Formula & Symmetry & System & Theory & Result \\
\hline
C4H16Cl6N2Pt & Immm, No. 71 & uniaxial strain ∥ [100]: -2.4%, transverse dimensions constant & mBEEF & calculated VBM–CBM gap 2.4 eV \\
Ba2AgAu4Sb3 & P-4m2, No. 115 & uniaxial strain ∥ [110]: +0.75% & MACE-MPA-0 (machine-learned potential) & strain energy 0.122 meV atom⁻¹; σ (uniaxial, tension positive) 0.198 GPa \\
SnPtSSe3 & P3m1, No. 156 & - & r2SCAN+D3(BJ) & a-axis lattice constant 3.723 angstrom; lattice parameter c 11.45 angstrom; ρ_calc 7.041 g/cm³; mean nearest-neighbor separation 2.572 angstrom; shortest center-to-vertex distance in the Pt coordination polyhedron 2.442 angstrom; longest Pt bond length in the first coordination shell 2.501 angstrom \\
Sr2TaNO3 & Immm, No. 71 & external pressure of 6 GPa & hybrid DFT (HSE06) & longest Sr bond length in the first coordination shell 2.823 angstrom; ΔV/V_0 -3.630 % \\
Pb2LaTaO6 & C2/m, No. 12 & - & MACE-MPA-0 (machine-learned potential) & atomic volume 16 Å^3/atom \\
HfTi7O16 & P1 & -1% uniaxial strain along [001] & DFT (r2SCAN) & atomic volume 11 Å^3/atom \\
Y3O4At & P4/mmm & - & LC-ωPBE & median energy of optical transitions 14.47 eV \\
delafossite AgInO2 & R-3m & -3% biaxial strain in the (11-20) plane, other dimensions held & DFT (LDA) & hole effective mass m_h* harmonically averaged over directions 0.735 mₑ \\